Computed values

Compound	System	Method	Remark	Initial-state O 1s binding-energy shift (relative to its element's mean in the defect-free film) [eV]	Initial-state O 1s binding-energy shift (relative to the same atom without the defect) [eV]
amorphous InGaZnO4	O atom (bonded to 1 Ga and 2 Zn; 3.82 Å from the defect) at interstitial H (charge +1; as a hydroxyl; nearest metals Ga at 2.3 Å, In at 2.7 Å, In at 2.8 Å, Ga at 2.8 Å and In at 3.0 Å)	r2SCAN	not checked against measurements; a learned potential made the glass; without the cell's charged background, about 0.2 eV higher per unit of positive charge; with the core hole its sign may differ	-0.15	0.27